Computed values

Task: estimate the DFT-PBE result for InCsOS in Pmm2 (P = 3 GPa).
Answer: maximum first-shell bond length around cesium 2.793 angstrom and volumetric strain -6.644 %